Relaxed structures from a DFT study of these cases:
- a Ga vacancy with added 3 H near the interface of Al2SiO5 on GaN(0001)
- a Ga vacancy near the interface of Al2SiO5 on GaN(0001)

They can include metastable forms and reference structures, such as a clean host or a free molecule. Learned potentials proposed many of the starting structures, and made any amorphous part.

A periodic cell (Al30Ga74H7N75O76Si15, charge +5, net moment 1 μB), relaxed in r2SCAN:
277
Lattice="11.4785 0 0 -0.4415 11.47 0 0.5053 -0.5656 23.5528" pbc="T T T"
N 3.606 0.949 0.02
N 7.252 8.63 0.037
N 0.495 1.689 0.092
N 2.714 3.988 0.112
N 8.101 5.564 0.07
N 10.299 7.867 0.078
N 0.994 10.155 0.06
N 9.391 10.898 0.086
Ga 8.464 0.729 0.525
Ga 5.404 1.509 0.484
Ga 4.543 4.516 0.545
Ga 3.648 7.551 0.518
Ga 7.598 3.76 0.575
Ga 1.436 5.324 0.634
Ga 9.884 6.035 0.608
Ga 6.729 6.85 0.602
Ga 5.867 9.857 0.55
Ga 2.823 10.586 0.578
Ga 2.27 2.207 0.692
Ga 10.727 3.02 0.694
Ga 0.592 8.359 0.667
Ga 8.949 9.108 0.713
Ga -0.325 11.406 0.731
N 8.487 0.725 2.507
N 5.413 1.474 2.474
N 7.619 3.777 2.543
N 4.54 4.504 2.519
N 5.875 9.93 2.517
N 2.308 2.21 2.624
N 10.71 3.014 2.636
N 9.828 6.079 2.581
N 6.753 6.851 2.568
N 3.646 7.605 2.558
N 0.573 8.373 2.641
N 8.965 9.143 2.641
N 2.77 10.662 2.552
N 0.104 -0.046 2.657
N 1.441 5.335 2.663
Ga 2.802 3.994 3.143
Ga 4.983 6.287 3.083
Ga 4.115 9.413 3.13
Ga 6.731 0.232 3.172
Ga 3.671 0.961 3.2
Ga 8.924 2.501 3.192
Ga 5.855 3.245 3.159
Ga 11.11 4.801 3.197
Ga 8.049 5.562 3.181
Ga 1.919 7.129 3.155
Ga 10.264 7.853 3.226
Ga 7.171 8.642 3.175
Ga 1.023 10.182 3.225
Ga 9.36 10.939 3.233
Ga 0.549 1.739 3.27
N 4.982 6.268 5.031
N 6.743 0.252 5.146
N 5.844 3.257 5.115
N 2.761 4.004 5.134
N 7.161 8.655 5.144
N 4.12 9.444 5.11
N 3.647 0.979 5.181
N 0.545 1.767 5.231
N 8.945 2.527 5.169
N 11.12 4.829 5.197
N 8.039 5.578 5.174
N 10.254 7.87 5.196
N 1.006 10.202 5.189
N 9.372 10.946 5.194
Ga 1.44 5.274 5.425
N 1.936 7.127 5.43
Ga 3.863 7.644 5.622
Ga 6.68 6.864 5.67
Ga 11.573 -0.013 5.83
Ga 8.493 0.754 5.81
Ga 5.408 1.504 5.806
Ga 2.324 2.24 5.838
Ga 10.694 3.034 5.827
Ga 7.584 3.773 5.76
Ga 4.531 4.531 5.79
Ga 9.784 6.093 5.809
Ga 0.49 8.471 5.772
Ga 8.912 9.164 5.788
Ga 5.873 9.956 5.788
Ga 2.785 10.669 5.812
Ga 2.072 7.138 7.559
N 4.031 7.605 7.631
N 7.553 3.787 7.734
N 4.459 4.455 7.659
N 6.423 6.976 7.656
N 11.57 -0.03 7.806
N 8.511 0.77 7.785
N 5.393 1.481 7.781
N 2.285 2.231 7.824
N 10.701 3.091 7.805
N 9.68 6.095 7.779
N 0.618 8.393 7.77
N 8.937 9.143 7.76
N 5.881 9.975 7.762
N 2.783 10.617 7.801
N 1.427 5.392 8.069
Ga 7.806 5.614 8.237
Ga 5.753 3.319 8.343
N 5.12 6.866 8.301
Ga 10.266 7.853 8.34
Ga 6.744 0.272 8.399
Ga 3.642 0.956 8.407
Ga 0.511 1.768 8.43
Ga 8.928 2.562 8.38
Ga 2.843 4.011 8.415
Ga 7.157 8.688 8.388
Ga 4.17 9.403 8.447
Ga 0.998 10.206 8.426
Ga 9.36 10.936 8.423
Ga 11.008 4.865 8.484
H 1.467 5.709 9.04
H 2.601 7.157 9.903
N 7.769 5.59 10.203
N 10.332 7.938 10.245
N 5.764 3.333 10.331
H 8.733 5.886 10.322
N 7.16 8.629 10.348
N 6.734 0.287 10.383
N 3.619 0.947 10.427
N 0.489 1.808 10.402
N 8.976 2.6 10.366
N 2.804 4.069 10.407
N 4.151 9.355 10.387
N 9.32 10.946 10.411
N 11.242 4.953 10.497
N 0.971 10.286 10.453
Ga 7.545 3.776 10.816
N 2.098 7.169 10.792
Ga 5.371 1.531 10.932
Ga 2.286 2.269 10.92
Ga 0.638 8.488 10.871
Ga 8.488 0.811 10.985
Ga 8.942 9.124 11.006
Ga 5.889 9.964 10.976
Ga 2.808 10.608 11.015
Ga 11.472 0.048 11.081
Ga 10.713 3.142 11.055
Ga 6.675 6.925 11.055
Ga 4.516 4.559 11.161
Ga 1.591 5.297 11.194
O 4.895 6.421 11.153
Ga 10.442 6.48 11.419
Ga 3.705 7.925 11.72
O 0.111 7.76 12.536
H 9.048 8.766 12.495
O 2.885 9.537 12.64
O 7.466 3.759 12.687
O 5.371 1.703 12.833
O 2.182 2.197 12.776
O 5.759 9.77 12.814
O 11.028 0.466 12.941
O 8.274 1.084 12.865
O 9.764 5.588 12.873
O 7.018 6.548 12.912
O 11.089 3.204 12.963
O 4.129 4.194 12.958
O 1.354 5.435 13.077
Al 6.999 2.196 13.427
Al 8.079 5.216 13.461
Al 0.605 1.813 13.563
Al 3.736 1.828 13.631
Al 11.236 4.818 13.643
O 3.927 7.195 13.555
O 3.17 0.253 14.014
Al 9.484 0.326 13.976
O 0.796 9.805 14.032
Al 5.714 6.941 14.115
Si 0.095 8.357 14.064
Si 2.431 10.166 14.114
O 8.139 10.212 14.066
Al 2.393 6.442 14.201
Si 6.484 9.928 14.222
Si 4.32 4.432 14.537
O 10.111 8.105 14.654
O 6.721 8.339 14.804
O 5.597 5.351 14.856
O 1.061 7.354 14.977
O 7.091 2.411 15.088
O 4.021 2.885 15.087
O 8.47 4.86 15.081
Al 8.588 8.786 15.078
O 0.821 1.788 15.234
O 3.068 5.238 15.298
O 5.892 10.91 15.314
O 11.119 5.167 15.373
O 3.086 9.644 15.481
O 9.684 0.814 15.584
Si 9.646 4.781 16.117
Al 1.073 0.723 16.526
Si 6.689 2.48 16.603
Al 11.507 6.697 16.558
O 8.779 9.432 16.597
O 0.65 10.473 16.631
O 10.036 3.32 16.75
O 5.326 1.589 16.889
Al 3.604 2.359 16.881
Al 6.19 -0.103 16.989
O 2.793 0.778 17.026
Al 2.836 10.452 17.042
O 1.926 3.401 17.101
O 9.689 6.123 17.064
Al 9.495 1.417 17.183
Al 2.863 4.996 17.153
O 6.816 3.885 17.311
O 1.507 6.151 17.391
O 7.621 1.339 17.466
O 11.231 8.116 17.501
Al 0.261 3.191 17.558
O 4.17 3.86 17.738
O 3.913 6.557 17.697
O 6.749 6.8 17.814
O 11.4 1.379 17.855
Si 0.467 9.461 17.888
O 4.365 10.697 17.94
O 6.705 10.105 17.998
O 2.108 9.088 18.071
Si 8.314 9.721 18.078
Al 8.453 6.687 18.386
Al 2.427 7.357 18.42
O 9.425 -0.228 18.451
Al 5.688 4.09 18.644
Si 5.325 6.869 18.556
O 11.303 4.128 18.945
O 8.581 8.386 18.939
O 9.211 2.469 19.079
O 11.42 10.284 19.14
Al 5.372 9.964 19.222
Al 10.901 0.207 19.306
O 8.797 5.203 19.316
O 4.881 8.261 19.269
Al 7.609 1.712 19.455
Si 9.802 3.992 19.541
O 5.388 5.569 19.582
O 6.271 2.809 19.668
O 2.08 6.961 20.015
O 7.015 0.165 20.064
O 10.75 0.928 20.952
O 5.324 9.994 21.061
O 10.224 3.693 21.151
O 1.788 -0.359 21.328
O 7.843 2.11 21.295
O 1.475 2.584 21.323
O 2.335 4.75 21.328
O 9.386 7.258 21.327
O 6.348 7.507 21.339
O 8.017 9.848 21.303
O 4.672 2.71 21.428
O 2.904 8.993 21.394
Si 6.321 2.982 21.514
O 6.754 4.528 21.515
Al 5.675 5.882 21.527
O 0.313 6.037 21.485
Si 2.405 6.383 21.482
O 4.048 6.676 21.53
O 0.208 8.673 21.455
Si 6.729 10.784 21.479
Al 0.503 4.235 21.599
Al 4.596 8.425 21.567
Al 9.548 2.114 21.692
Al 7.937 8.135 21.684
Al 0.905 1.014 21.794
Al 3.096 3.244 21.803
Si 1.51 9.595 21.828
Si 10.878 7.323 21.863
H 4.055 0.387 22.552
H 8.549 5.008 22.601
H 9.907 10.263 22.619
N 7.189 -0.331 23.245
N 6.373 2.694 23.399
N 2.321 6.543 23.404
N 9.503 1.946 23.529
N 11.702 4.184 23.538
N 5.496 5.733 23.549
N 4.639 8.758 23.514

A periodic cell (Al30Ga74H7N75O76Si15, charge +5, net moment 1 μB), relaxed in r2SCAN:
277
Lattice="11.4785 0 0 -0.4415 11.47 0 0.5053 -0.5656 23.5528" pbc="T T T"
N 8.137 5.523 0.045
N 3.625 0.925 0.062
N 0.51 1.67 0.095
N 2.727 3.952 0.089
N 10.338 7.831 0.057
N 1.04 10.126 0.062
N 9.434 10.876 0.08
Ga 8.505 0.707 0.52
Ga 5.426 1.467 0.506
N 5.002 6.287 0.479
Ga 6.826 6.85 0.545
Ga 3.604 7.585 0.496
Ga 7.605 3.721 0.574
Ga 4.526 4.422 0.56
Ga 1.461 5.292 0.642
Ga 9.933 6.001 0.616
Ga 5.912 9.839 0.568
Ga 2.843 10.576 0.637
Ga 2.281 2.187 0.718
Ga 10.745 3.002 0.698
Ga 0.619 8.332 0.683
Ga 8.999 9.084 0.697
Ga -0.283 11.379 0.734
Ga 4.995 6.299 2.437
N 8.505 0.681 2.504
N 5.43 1.438 2.501
N 7.626 3.729 2.544
N 5.875 9.884 2.536
N 2.321 2.192 2.648
N 10.725 2.982 2.638
N 4.529 4.438 2.599
N 1.463 5.294 2.604
N 9.876 6.03 2.582
N 6.837 6.829 2.631
N 3.599 7.61 2.578
N 0.586 8.328 2.622
N 8.999 9.108 2.626
N 2.786 10.623 2.598
N -0.308 11.376 2.659
Ga 6.747 0.189 3.178
Ga 3.674 0.929 3.217
Ga 8.947 2.454 3.19
Ga 5.865 3.21 3.191
Ga 2.769 3.991 3.222
Ga 11.187 4.764 3.241
Ga 8.114 5.494 3.163
Ga 10.302 7.814 3.239
Ga 7.212 8.643 3.166
Ga 4.109 9.35 3.204
Ga 9.392 10.899 3.231
Ga 0.561 1.692 3.27
Ga 1.903 7.06 3.265
Ga 1.031 10.109 3.262
H 4.693 6.221 4.419
N 7.183 8.641 5.143
N 6.741 0.181 5.156
N 3.648 0.929 5.195
N 0.549 1.686 5.225
N 8.946 2.449 5.166
N 5.857 3.207 5.17
N 2.744 3.982 5.195
N 11.165 4.758 5.205
N 8.081 5.493 5.17
N 1.879 7.059 5.23
N 10.274 7.817 5.212
N 4.09 9.355 5.191
N 1 10.105 5.226
N 9.383 10.885 5.194
N 4.93 6.271 5.407
Ga 6.769 6.826 5.441
Ga 11.588 -0.096 5.842
Ga 8.499 0.673 5.811
Ga 5.409 1.425 5.806
Ga 2.311 2.192 5.827
Ga 10.709 2.969 5.805
Ga 7.618 3.703 5.775
Ga 4.502 4.406 5.815
Ga 1.449 5.272 5.834
Ga 9.846 6.03 5.796
Ga 8.955 9.106 5.802
Ga 5.841 9.886 5.796
Ga 2.757 10.625 5.845
Ga 3.597 7.627 5.865
Ga 0.556 8.334 5.865
N 6.704 7.108 7.564
N 11.572 -0.103 7.819
N 8.492 0.641 7.792
N 5.376 1.432 7.779
N 2.288 2.183 7.809
N 10.707 2.974 7.777
N 7.615 3.643 7.758
N 4.449 4.339 7.755
N 1.453 5.288 7.803
N 9.841 6.025 7.77
N 3.568 7.652 7.806
N 0.554 8.331 7.845
N 8.96 9.098 7.784
N 5.806 9.918 7.775
N 2.729 10.609 7.83
H 4.702 5.256 8.102
H 4.255 7.009 8.181
N 6.374 6.269 8.324
Ga 6.707 0.215 8.423
Ga 3.614 0.914 8.434
Ga 0.523 1.675 8.425
Ga 8.984 2.386 8.403
Ga 5.832 3.181 8.408
Ga 2.692 3.957 8.442
Ga 11.199 4.739 8.408
Ga 10.269 7.817 8.436
Ga 8.306 5.226 8.469
Ga 1.863 7.055 8.492
Ga 7.212 8.87 8.471
Ga 4.068 9.388 8.488
Ga 0.968 10.123 8.504
Ga 9.392 10.875 8.468
N 5.793 3.246 10.349
N 8.08 5.494 10.332
N 6.694 0.19 10.395
N 3.6 0.897 10.415
N 0.482 1.683 10.392
N 8.957 2.467 10.374
N 2.728 3.995 10.391
N 11.174 4.763 10.37
N 1.956 7.054 10.45
N 10.292 7.798 10.384
N 7.123 8.566 10.35
N 4.085 9.295 10.424
N 0.923 10.147 10.52
N 9.298 10.841 10.454
O 4.923 6.252 10.758
Ga 2.255 2.192 10.929
Ga 7.579 3.702 10.873
Ga 6.744 6.773 10.899
Ga 8.45 0.7 11.018
Ga 5.346 1.439 10.974
Ga 10.707 3.002 11.032
Ga 1.449 5.285 11.034
Ga 9.852 6.036 10.957
Ga 0.577 8.312 11.026
Ga 5.818 9.875 11.035
Ga 11.464 -0.057 11.124
Ga 4.464 4.437 11.095
Ga 8.913 9.021 11.088
Ga 2.744 10.576 11.103
Ga 3.64 7.61 11.257
H 8.9 8.687 12.573
O 7.435 3.76 12.719
O 2.161 2.089 12.782
O 9.695 5.613 12.778
O 6.911 6.54 12.769
O 0.886 8.012 12.835
O 5.784 9.833 12.846
O 3.044 10.141 12.83
O 10.98 0.481 12.947
O 8.23 1.085 12.867
O 5.344 1.711 12.852
O 11.072 3.21 12.929
O 4.091 4.154 12.894
O 1.26 5.464 12.927
O 3.833 7.243 13.179
Al 6.969 2.198 13.44
Al 8.021 5.273 13.416
Al 11.17 4.887 13.517
Al 0.564 1.824 13.587
Al 3.741 2.016 13.676
Al 2.172 6.71 13.92
Al 5.628 7.089 13.919
Al 9.454 0.367 13.992
O 8.136 10.266 14.082
Si 0.309 8.672 14.222
Si 6.494 9.966 14.253
O 0.897 10.171 14.255
Si 2.544 10.541 14.301
Si 4.189 4.638 14.442
O 10.236 8.421 14.514
O 3.251 0.629 14.565
O 5.46 5.558 14.749
O 6.729 8.351 14.722
Al 8.641 8.829 15.015
O 7.119 2.429 15.091
O 3.999 3.124 15.099
O 8.393 5.034 15.062
O 2.909 5.463 15.094
O 1.087 7.539 15.17
O 0.682 1.798 15.272
O 11.082 5.264 15.259
O 5.916 10.919 15.375
O 9.596 0.83 15.608
O 3.141 9.809 15.609
Si 9.632 4.886 16.023
Al 1.029 0.755 16.567
Si 6.626 2.514 16.572
O 9.967 3.405 16.647
Al 11.531 6.799 16.582
O 8.67 9.309 16.61
O 5.248 1.643 16.829
Al 3.506 2.431 16.807
O 0.676 10.514 16.786
O 1.843 3.504 16.893
Al 6.128 -0.038 17.021
Al 2.776 5.08 16.97
O 9.713 6.207 17.008
O 2.693 0.897 17.213
Al 9.429 1.466 17.186
Al 2.758 10.561 17.163
O 6.704 3.935 17.252
Al 11.677 3.245 17.394
O 1.486 6.206 17.443
O 7.539 1.405 17.506
O 3.913 6.611 17.482
O 6.796 6.882 17.637
O 11.191 8.166 17.607
O 4.024 3.922 17.715
O 11.325 1.442 17.838
Si 0.456 9.486 18.026
O 4.32 10.792 18.021
Si 8.27 9.737 18.079
O 6.67 10.189 18.073
O 2.1 9.123 18.189
Al 8.473 6.753 18.301
Si 5.337 6.916 18.275
O 9.418 -0.223 18.382
Al 2.491 7.384 18.408
Al 5.557 4.069 18.55
O 11.285 4.186 18.805
O 9.197 2.542 19.021
O 8.516 8.417 18.99
O 4.846 8.212 19.119
Al 5.293 9.885 19.168
O 11.371 10.335 19.246
Al 10.848 0.267 19.288
O 8.787 5.267 19.272
O 5.4 5.638 19.357
Al 7.591 1.877 19.479
Si 9.824 4.062 19.469
O 6.19 2.905 19.671
O 2.249 6.944 20.016
O 7.263 0.357 20.257
O 10.724 0.983 20.942
O 5.437 10.001 20.968
O 10.288 3.75 21.076
Al 5.651 6.006 21.081
O 7.867 2.48 21.279
O 1.48 2.569 21.315
O 2.434 4.709 21.307
O 9.467 7.226 21.304
O 6.403 7.55 21.267
O 8.114 9.849 21.337
O 1.797 -0.357 21.357
O 0.303 8.636 21.441
O 2.988 9.071 21.367
O 4.655 2.476 21.455
Si 6.236 2.998 21.544
O 0.434 6.032 21.459
Si 2.446 6.34 21.487
Si 6.832 10.792 21.485
Al 0.559 4.214 21.585
O 4.123 6.692 21.616
Al 8.022 8.133 21.617
Al 4.637 8.491 21.634
Al 9.553 2.203 21.672
O 6.356 4.6 21.663
Al 0.886 1.005 21.791
Al 3.122 3.167 21.788
Si 10.957 7.299 21.85
Si 1.569 9.601 21.834
H 4.073 0.37 22.594
H 8.636 4.97 22.575
H 9.941 10.25 22.612
N 7.225 -0.362 23.262
N 6.376 2.659 23.416
N 2.337 6.519 23.379
N 9.514 1.934 23.506
N 11.729 4.158 23.508
N 7.801 8.05 23.549
N 4.678 8.775 23.525

A periodic cell (Al30Ga74H7N75O76Si15, charge +6), relaxed in r2SCAN:
277
Lattice="11.4785 0 0 -0.4415 11.47 0 0.5053 -0.5656 23.5528" pbc="T T T"
N 9.441 10.908 0.048
N 3.61 0.937 0.113
N 0.492 1.726 0.107
N 2.711 3.975 0.061
N 4.097 9.384 0.052
N 1.025 10.159 0.05
Ga 5.417 1.463 0.54
Ga 4.521 4.444 0.532
N 5.065 6.315 0.451
N 7.236 8.569 0.507
Ga 8.503 0.712 0.553
Ga 7.57 3.754 0.561
Ga 1.446 5.305 0.62
Ga 9.871 6.04 0.628
Ga 3.627 7.587 0.565
Ga 9.063 9.099 0.602
Ga 5.849 9.893 0.602
Ga 2.274 2.227 0.738
Ga 10.701 3.019 0.735
Ga 0.658 8.336 0.656
Ga 2.786 10.627 0.734
Ga -0.294 11.421 0.747
Ga 5.096 6.298 2.391
N 8.495 0.673 2.522
N 5.434 1.434 2.526
N 7.621 3.724 2.52
Ga 7.224 8.559 2.541
N 4.532 4.454 2.556
N 1.457 5.312 2.584
N 9.87 6.052 2.57
N 3.637 7.59 2.584
N 0.608 8.331 2.6
N 9.065 9.119 2.583
N 5.835 9.912 2.578
N 2.316 2.213 2.666
N 10.706 2.994 2.661
N 2.77 10.629 2.663
N -0.319 11.393 2.669
N 6.784 6.794 3.054
Ga 6.744 0.178 3.239
Ga 8.931 2.445 3.216
Ga 5.852 3.223 3.194
Ga 2.778 4.018 3.222
Ga 11.188 4.782 3.249
Ga 8.158 5.445 3.186
Ga 3.669 0.946 3.256
Ga 0.555 1.706 3.294
Ga 1.922 7.069 3.276
Ga 10.312 7.833 3.255
Ga 4.109 9.344 3.261
Ga 1.009 10.117 3.292
Ga 9.38 10.883 3.263
H 4.481 6.229 4.417
Ga 6.705 6.851 4.971
N 6.73 0.181 5.207
N 3.64 0.95 5.227
N 0.536 1.697 5.246
N 8.933 2.444 5.187
N 5.847 3.225 5.178
N 2.74 4.004 5.198
N 11.161 4.778 5.211
N 8.09 5.482 5.19
N 1.876 7.087 5.246
N 10.27 7.835 5.225
N 4.073 9.374 5.238
N 9.363 10.874 5.228
N 0.983 10.123 5.252
N 4.87 6.285 5.359
N 7.134 8.559 5.559
Ga 5.405 1.444 5.835
Ga 2.3 2.219 5.84
Ga 10.696 2.988 5.816
Ga 7.613 3.721 5.791
Ga 4.502 4.442 5.824
Ga 1.444 5.296 5.841
Ga 9.825 6.051 5.808
Ga 11.568 -0.086 5.873
Ga 8.488 0.67 5.854
Ga 3.6 7.643 5.914
Ga 0.544 8.352 5.89
Ga 8.922 9.087 5.86
Ga 5.827 9.882 5.872
Ga 2.742 10.645 5.876
N 6.512 6.219 7.619
N 6.642 7.328 7.636
N 8.482 0.654 7.85
N 5.366 1.481 7.812
N 2.281 2.225 7.823
N 10.702 3.001 7.795
N 7.622 3.643 7.782
N 4.454 4.395 7.779
N 1.454 5.322 7.817
N 9.858 6.067 7.792
N 11.577 -0.069 7.86
N 3.576 7.694 7.863
N 0.554 8.37 7.878
N 8.985 9.14 7.868
N 5.768 10.001 7.87
N 2.716 10.65 7.867
H 4.66 5.324 8.124
H 4.254 7.056 8.263
Ga 0.525 1.712 8.448
Ga 8.985 2.402 8.43
Ga 5.829 3.224 8.424
Ga 11.203 4.765 8.419
Ga 8.333 5.232 8.447
Ga 6.682 0.275 8.492
Ga 3.603 0.96 8.456
Ga 2.69 3.991 8.454
Ga 1.854 7.091 8.51
Ga 10.281 7.852 8.494
Ga 7.231 9.034 8.539
Ga 9.409 10.915 8.525
Ga 4.047 9.444 8.556
Ga 0.97 10.157 8.553
N 8.045 5.54 10.29
N 3.589 0.958 10.43
N 0.478 1.714 10.425
N 8.945 2.498 10.405
N 5.785 3.279 10.364
N 2.715 4.035 10.411
N 11.154 4.789 10.388
N 7.112 8.619 10.383
N 6.674 0.201 10.498
N 1.935 7.087 10.468
N 10.311 7.835 10.456
N 4.042 9.344 10.509
N 9.297 10.87 10.519
N 0.935 10.188 10.6
O 4.939 6.293 10.675
Ga 7.567 3.745 10.877
Ga 6.754 6.825 10.897
Ga 5.328 1.482 11.011
Ga 2.243 2.233 10.966
Ga 1.43 5.323 11.036
Ga 9.828 6.065 10.959
Ga 8.446 0.734 11.059
Ga 10.698 3.027 11.052
Ga 4.461 4.482 11.08
Ga 0.598 8.35 11.11
Ga 8.915 9.047 11.14
Ga 5.782 9.877 11.12
Ga 11.464 -0.02 11.173
Ga 3.627 7.617 11.243
Ga 2.742 10.663 11.186
H 8.813 8.628 12.603
O 7.418 3.805 12.728
O 6.931 6.605 12.735
O 2.161 2.127 12.84
O 9.666 5.644 12.784
O 8.237 1.12 12.907
O 5.351 1.781 12.881
O 4.09 4.206 12.894
O 1.213 5.574 12.919
O 1.087 8.195 12.937
O 5.785 9.411 12.933
O 3.248 10.684 12.936
O 10.982 0.507 13.003
O 11.081 3.234 12.956
O 3.813 7.295 13.142
Al 7.983 5.323 13.422
Al 6.979 2.244 13.461
Al 11.157 4.924 13.489
Al 0.557 1.851 13.646
Al 3.78 2.229 13.674
Al 5.66 7.276 13.828
Al 2.152 6.804 13.918
Al 9.445 0.383 14.022
O 8.138 10.273 14.076
Si 0.448 8.865 14.322
Si 6.538 9.875 14.288
O 1.074 10.371 14.319
Si 4.233 4.786 14.427
O 10.348 8.682 14.415
Si 2.677 10.86 14.423
O 5.481 5.739 14.681
O 3.279 0.975 14.82
O 6.874 8.322 14.833
Al 8.744 8.858 15.003
O 7.138 2.392 15.124
O 4.134 3.29 15.118
O 8.375 5.016 15.052
O 2.907 5.536 15.07
O 11.103 5.211 15.241
O 1.08 7.622 15.26
O 5.898 10.885 15.313
O 0.542 1.722 15.354
O 9.519 0.703 15.682
O 3.254 10.04 15.686
Si 9.641 4.822 15.96
Al 0.842 0.507 16.543
Al 3.396 2.249 16.629
Si 6.514 2.441 16.557
O 9.909 3.319 16.556
Al 11.552 6.733 16.631
O 1.827 3.412 16.704
O 8.844 9.042 16.68
O 0.182 10.277 16.684
O 5.16 1.525 16.753
Al 2.772 4.962 16.927
O 9.736 6.145 16.949
Al 6.137 -0.111 16.978
Al 9.35 1.501 17.183
Al 11.672 3.078 17.21
O 2.506 0.698 17.264
O 6.589 3.836 17.278
Al 2.894 10.553 17.323
O 7.434 1.294 17.502
O 1.496 6.08 17.453
O 3.899 6.579 17.471
O 6.801 6.772 17.471
O 3.909 3.76 17.733
O 11.227 1.337 17.824
O 11.253 7.948 17.864
O 6.713 10.051 17.905
Si 0.386 9.398 18.018
Si 8.291 9.643 18.029
Al 8.423 6.582 18.125
O 2.071 9.11 18.077
Si 5.367 6.857 18.172
O 4.423 10.798 18.16
Al 2.444 7.326 18.37
O 9.392 -0.391 18.488
Al 5.426 3.942 18.569
O 11.224 4.002 18.665
O 9.075 2.437 18.955
O 5.088 8.172 19.048
O 8.389 8.267 19.026
O 8.748 5.162 19.154
Al 5.482 9.861 19.215
Al 10.848 0.201 19.288
Si 9.774 3.943 19.347
O 5.441 5.584 19.268
O 11.42 10.295 19.259
Al 7.471 1.699 19.451
O 6.084 2.755 19.672
O 2.353 7.049 20.041
O 7.121 0.083 20.155
Al 8.304 8.06 20.826
O 10.687 1.003 20.917
O 10.157 3.705 21.005
Al 5.679 5.955 20.973
O 5.633 9.663 21.037
O 3.027 4.762 21.12
O 9.704 7.135 21.135
O 7.754 2.23 21.244
O 1.426 2.738 21.343
O 2.974 9.387 21.262
O 8.217 9.727 21.349
O 1.645 -0.273 21.369
O 0.597 5.908 21.405
Si 2.652 6.289 21.424
O 7.007 7.009 21.435
O 0.423 8.588 21.401
O 4.586 2.22 21.504
Si 6.126 2.843 21.536
Si 6.901 10.641 21.515
O 6.126 4.452 21.619
O 4.307 6.906 21.564
Al 9.459 2.141 21.656
Al 0.337 4.17 21.651
Al 0.829 1.13 21.808
Al 3.164 3.18 21.759
Si 11.137 7.223 21.788
Al 4.407 8.662 21.785
Si 1.527 9.707 21.826
H 8.83 4.816 22.465
H 4.063 0.399 22.645
H 9.954 10.32 22.579
N 7.243 -0.389 23.236
Ga 7.246 6.344 23.307
N 2.413 6.513 23.306
N 6.354 2.635 23.413
N 9.482 1.946 23.496
N 11.661 4.18 23.532
N 8.622 4.972 23.457
N 10.895 7.245 23.531
